DFT results

Within r²SCAN molecular dynamics, one impact of a neutral 50 eV Ar atom on bare TiN(100) surface (normal incidence, impact parameter 0.63 Å to a topmost N and 1.49 Å to Ti at 0.2 Å below the top, T = 0 K) (remark: one trajectory, not a mean) is found to have a maximum depth d_max of Ar below the topmost host atom (negative above it) of 1.00 Å, a closest-approach distance r_min of the projectile to any nitrogen atom of 1.42 Å, a closest-approach distance r_min of the projectile to any titanium atom of 1.64 Å, a maximum recoil energy Er,max of Ti slab atoms of 8.34 eV and a maximum recoil energy Er,max of N slab atoms of 8.45 eV.

Within RPBE molecular dynamics, one impact of a neutral 25 eV Ar atom on α-cristobalite SiO₂(101) surface with 4.9 F atoms per nm² (vertical incidence, aimed 0.1 Å from the highest Si, line passing 0.72 Å from an F at z = +1.3 Å and 0.10 Å from an Si at z = −0.1 Å (z up from the top), slab 0 K) (remark: not checked against measurements; one trajectory, not a mean) is found to have a maximum depth d_max of Ar below the topmost host atom (negative above it) of -1.27 Å and a max. target-atom recoil energy of 11.97 eV.

Within r²SCAN molecular dynamics, one impact of a neutral 15 eV Ar atom on initially bare Si(100), with buckled dimers (p(2×2)), after adding 13.5 F per nm² (incident along the normal, on a line that passes 0.72 Å from F 1.0 Å above the top and 1.81 Å from Si 0.2 Å below the top, slab at 0 K) (remark: one trajectory, not a mean) is found to have a maximum depth d_max of Ar below the topmost host atom (negative above it) of -1.29 Å, a closest-approach distance r_min of the projectile to any fluorine atom of 1.71 Å, a closest-approach distance r_min of the projectile to any silicon atom of 2.98 Å, a maximum recoil energy Er,max of Si slab atoms of 4.53 eV and a maximum recoil energy Er,max of F slab atoms of 3.27 eV.